Calculated properties

HSE06 run on Ba₂SrReO₆ in C2/m, neutral native oxygen interstitial, periodic cell with 30 atoms finished: density of states within about 0.4 eV of the Fermi level = 0.240 states/eV per atom
PBEsol run on MgRu₂Sn₂ in P4/mbm, (100)-oriented surface, film thickness 3.7 Å finished: calculated band gap = 0.00 eV